{"compound": "rhombohedral Mn2ZrSnO6", "space_group": "R3, rhombohedral", "system": "at a temperature of 600 K", "method": "r2SCAN+U", "phonon thermal conductivity [W/mK]": 3.6, "monoisotopic lattice thermal conductivity [W/mK]": 3.6, "κ_lat (grain size 100 nm) [W/mK]": 2.8, "phonon thermal diffusivity D_ph [mm²/s]": 1.1, "C_V [MJ/(m³ K)]": 3.23, "anharmonic phonon line width in % of frequency (heat-capacity-weighted average)": 5.5}
{"compound": "tetragonal Sr3Mn2O6", "space_group": "I4/mmm, tetragonal", "system": "at a temperature of 300 K", "method": "r2SCAN+U", "phonon thermal conductivity along the a axis [W/mK]": 6.6, "b-axis lattice thermal conductivity [W/mK]": 6.6, "lattice part of the thermal conductivity along c [W/mK]": 4.2}
{"compound": "monoclinic La3SbO3", "space_group": "C2/m, monoclinic", "system": "at a temperature of 600 K", "method": "r2SCAN meta-GGA", "phonon thermal conductivity [W/mK]": 1.4, "monoisotopic lattice thermal conductivity [W/mK]": 1.4, "κ_lat (grain size 100 nm) [W/mK]": 1.2, "phonon thermal diffusivity D_ph [mm²/s]": 0.77, "C_V [MJ/(m³ K)]": 1.81, "anharmonic phonon line width in % of frequency (heat-capacity-weighted average)": 7.2}
{"compound": "trigonal BiPdSbO6", "space_group": "P312, trigonal", "system": "at a temperature of 600 K", "method": "r2SCAN meta-GGA", "phonon thermal conductivity [W/mK]": 3.5, "monoisotopic lattice thermal conductivity [W/mK]": 3.5, "κ_lat (grain size 100 nm) [W/mK]": 2.9, "phonon thermal diffusivity D_ph [mm²/s]": 1.2, "C_V [MJ/(m³ K)]": 2.91, "anharmonic phonon line width in % of frequency (heat-capacity-weighted average)": 2.3}
{"compound": "orthorhombic MnOSe", "space_group": "Pnma, orthorhombic", "system": "at a temperature of 600 K", "method": "r2SCAN+rVV10", "phonon thermal conductivity along the a axis [W/mK]": 18, "b-axis lattice thermal conductivity [W/mK]": 21, "lattice part of the thermal conductivity along c [W/mK]": 1.4}
{"compound": "orthorhombic YScS3", "space_group": "Pnma, orthorhombic", "system": "at a temperature of 300 K", "method": "r2SCAN meta-GGA", "phonon thermal conductivity [W/mK]": 2.3, "monoisotopic lattice thermal conductivity [W/mK]": 2.3, "κ_lat (grain size 100 nm) [W/mK]": 1.9, "phonon thermal diffusivity D_ph [mm²/s]": 1.3, "C_V [MJ/(m³ K)]": 1.83, "anharmonic phonon line width in % of frequency (heat-capacity-weighted average)": 2.5}
{"compound": "pekovite (SrSi2B2O8)", "system": "at a temperature of 300 K", "method": "r2SCAN meta-GGA", "phonon thermal conductivity along the a axis [W/mK]": 5.3, "b-axis lattice thermal conductivity [W/mK]": 5.8, "lattice part of the thermal conductivity along c [W/mK]": 5.1}
{"compound": "PdS2", "space_group": "C2/m", "system": "at 600 K", "method": "r2SCAN+rVV10", "phonon thermal conductivity along the a axis [W/mK]": 0.58, "b-axis lattice thermal conductivity [W/mK]": 15, "lattice part of the thermal conductivity along c [W/mK]": 6.2}